{"formula": "W4ZnB4", "sg": "Immm, no. 71", "xc": "PBE", "magnetization M [μB per atom]": 0.00}
{"formula": "CuScS2", "sg": "P3m1, no. 156", "xc": "r2SCANh", "magnetization M [μB per atom]": 0.00}
{"formula": "CsMgCuC4", "sg": "I-4m2, no. 119", "xc": "r2SCAN", "magnetization M [μB per atom]": 0.00}
{"formula": "silver trifluoride", "sg": "P6122, no. 178", "xc": "r2SCAN", "magnetization M [μB per atom]": 0.00}
{"formula": "Tl2CdSnS4", "sg": "I-42m", "xc": "r2SCAN+rVV10", "magnetization M [μB per atom]": 0.00}
{"formula": "GdW3C4", "sg": "R3m, no. 160", "xc": "r2SCAN", "remark": "the magnetic order is undecided", "magnetization M [μB per atom]": 0.90}
{"formula": "Th3Ni3Bi4", "sg": "I-43d, no. 220", "xc": "r2SCAN", "magnetization M [μB per atom]": 0.00}
{"formula": "C11b niobium disilicide", "xc": "PBE", "magnetization M [μB per atom]": 0.00}